Task: estimate the MACE-MPA-0 (machine-learned potential) result for ZrTiPd4 (space group Cmmm, No. 65).
Answer: volume per atom 16.7 Å³/atom

Task: estimate the EAM (force field) result for TaMoCu3Ni3 (space group P-6m2, No. 187) (SL with (m, n) = (1, 1)).
Answer: volume per atom 12.2 Å³/atom

Task: estimate the DFT (PBEsol) result for CuAuSn (space group I4/mmm, No. 139).
Answer: volume per atom 17.7 Å³/atom

Task: estimate the DFT (r2SCAN) result for Mg2CoZn3 (space group R-3m).
Answer: volume per atom 14.8 Å³/atom